Calculated properties

orthorhombic NbW in Cmme, orthorhombic
functional: GGA-PBE
volume: 17 Å³ per atom

orthorhombic Pb4SSeTe2 in Pmm2, orthorhombic
functional: GGA-PBE
volume: 32 Å³ per atom

InBN2 in R32, at 12 GPa
functional: LDA
volume: 11 Å³ per atom

trigonal MoSSeTi in P3m1, trigonal
functional: LDA
volume: 15 Å³ per atom